{"formula": "diamond (C)", "observed": "electron mass 0.386 m_e (diamond, single crystal, conductivity, time-resolved cyclotron resonance)", "xc": "DFT-PBE", "effective mass of electrons [m₀]": 0.40}
{"formula": "TiOS", "sg": "P213", "xc": "DFT-PBEsol", "elastic stiffness constant C44 [GPa]": 58.18, "Hill-averaged Poisson ratio": 0.324, "longitudinal wave velocity of the polycrystalline aggregate [km s⁻¹]": 7.580, "transverse acoustic velocity vT in polycrystalline form [km s⁻¹]": 3.867, "ΘD (elastic) [K]": 549.6}
{"formula": "MgO", "sg": "Fm-3m", "case": "+1.5% [110]/[001] shear strain", "xc": "r²SCAN+D4", "strain-induced change in total energy [meV/atom]": 1.021, "shearing stress [GPa]": 2.400}
{"formula": "VWHfC3", "sg": "P3m1", "xc": "DFT-PBEsol", "elastic stiffness constant C33 [GPa]": 510.5, "elastic stiffness constant C44 [GPa]": 236.8, "orientationally averaged unscreened plasma frequency [eV]": 4.584, "unscreened plasma energy in the basal plane [eV]": 4.732, "unscreened plasma frequency along c [eV]": 4.273, "(ρλ)_avg over directions [10⁻¹⁶ Ω m²]": 10.91}
{"formula": "antifluorite K2Se", "xc": "DFT-PBEsol", "remark": "without LO-TO splitting", "top zone-centre optical mode [cm-1]": 122}
{"formula": "NbZrN2", "sg": "P-6m2", "xc": "DFT (LDA)", "density of states within about 0.2 eV of the Fermi energy [states/eV per atom]": 0.368, "mean Fermi velocity ⟨vF⟩ [10⁵ m/s]": 4.386}
{"formula": "PtK2Br4", "sg": "P4/mmm", "case": "(001)-plane biaxial strain: +2%", "xc": "LAK", "calculated direct band gap [eV]": 1.689}
{"formula": "Ag2CuCo", "sg": "Fm-3m", "xc": "DFT-PBEsol", "average volume per atom [A^3/atom]": 14}